At the PBE level, the (112̄0) surface plane of ordered In₀.₆Al₀.₄P (R3m, No. 160) (8.2 Å thick) shows a mean distance to the closest neighbouring atom of 2.451 angstrom, an extent of the slab's atomic coordinates along the surface normal of 6.927 angstrom and a minimum atomic pair distance r_min of 2.327 angstrom.

At the PBE level, the (100) surface plane of AgLaOS (P4/nmm, No. 129) (12.3 Å thick) shows a mean distance to the closest neighbouring atom of 2.447 angstrom, an extent of the slab's atomic coordinates along the surface normal of 10.19 angstrom and a minimum atomic pair distance r_min of 2.225 angstrom.

According to PBEsol, the (100) surface plane of ZrSiTe (P4/nmm, No. 129) (9.3 Å thick) has a mean distance to the closest neighbouring atom of 2.730 angstrom, an extent of the slab's atomic coordinates along the surface normal of 7.818 angstrom and a minimum atomic pair distance r_min of 2.498 angstrom.

According to PBE+D3(BJ), a sheet of ZrTiSe4 (P2/m) (1 layer) has a mean distance to the closest neighbouring atom of 2.592 angstrom, a z_max − z_min of the atomic positions of 3.217 angstrom, a lattice parameter a of 3.623 angstrom and a unit-cell parameter b of 6.273 angstrom.

At the LDA level, a two-dimensional structure of Ti₃Te₂SSe₃ shows a mean distance to the closest neighbouring atom of 2.498 angstrom, a z_max − z_min of the atomic positions of 3.323 angstrom, a lattice parameter a of 6.013 angstrom, a S–neighbour distance averaged over the 3 closest atoms of 2.383 angstrom and a Te–neighbour distance averaged over the 3 closest atoms of 2.748 angstrom.

According to PBEsol, the (010) surface plane of ordered Ta₀.₅Nb₀.₅ (Cmmm, No. 65) (13.9 Å thick) has a mean distance to the closest neighbouring atom of 2.782 angstrom, an extent of the slab's atomic coordinates along the surface normal of 11.43 angstrom and a minimum atomic pair distance r_min of 2.758 angstrom.

According to PBE, the (110) surface plane of rock-salt TiN (Fm3̄m, No. 225) (10.5 Å thick) has a mean distance to the closest neighbouring atom of 2.060 angstrom, an extent of the slab's atomic coordinates along the surface normal of 8.944 angstrom and a minimum atomic pair distance r_min of 1.991 angstrom.

According to LDA, the (100) surface of Li2Bi2Se3S (Imm2) (5.6 Å film) has a mean distance to the closest neighbouring atom of 2.583 angstrom, an extent of the slab's atomic coordinates along the surface normal of 3.307 angstrom and a minimum atomic pair distance r_min of 2.505 angstrom.

At the PBEsol level, the (101̄0) surface plane of In₆P₃SbAs₂ (P31m, No. 157) (12.8 Å thick) shows a mean distance to the closest neighbouring atom of 2.566 angstrom, an extent of the slab's atomic coordinates along the surface normal of 11.42 angstrom and a minimum atomic pair distance r_min of 2.489 angstrom.

According to PBE, the (110) surface plane of CoMoTa₂ (Fm3̄m, No. 225) (8.9 Å thick) has a mean distance to the closest neighbouring atom of 2.632 angstrom, an extent of the slab's atomic coordinates along the surface normal of 6.597 angstrom and a minimum atomic pair distance r_min of 2.552 angstrom.

According to PBEsol, the (110) surface of Ta4SeS (P4mm) (9.4 Å film) has a mean distance to the closest neighbouring atom of 2.569 angstrom, an extent of the slab's atomic coordinates along the surface normal of 7.861 angstrom and a minimum atomic pair distance r_min of 2.443 angstrom.

According to r2SCAN, the (112̄0) surface plane of ZnHgSeTe (P3m1, No. 156) (10.8 Å thick) has a mean distance to the closest neighbouring atom of 2.524 angstrom, an extent of the slab's atomic coordinates along the surface normal of 9.009 angstrom and a minimum atomic pair distance r_min of 2.371 angstrom.

According to PBE+D3(BJ), a two-dimensional structure of InBi₂SbTe₃Se₃ (Cm, No. 8) (2L) has a mean distance to the closest neighbouring atom of 2.857 angstrom, a z_max − z_min of the atomic positions of 17.13 angstrom and a mean interlayer distance of 9.786 angstrom.

According to PBEsol, the (010) surface of Ga2Al3P4As (Cm) (5.8 Å film) has a mean distance to the closest neighbouring atom of 2.351 angstrom, an extent of the slab's atomic coordinates along the surface normal of 4.487 angstrom and a minimum atomic pair distance r_min of 2.319 angstrom.

At the PBEsol level, the (110) surface plane of chalcopyrite MgSiN₂ (8.1 Å thick) shows a mean distance to the closest neighbouring atom of 1.792 angstrom, an extent of the slab's atomic coordinates along the surface normal of 6.916 angstrom and a minimum atomic pair distance r_min of 1.641 angstrom.

According to PBEsol, the (11-20) surface of MgBC (P-6m2) (8.5 Å film) has a mean distance to the closest neighbouring atom of 1.863 angstrom, an extent of the slab's atomic coordinates along the surface normal of 8.267 angstrom and a minimum atomic pair distance r_min of 1.533 angstrom.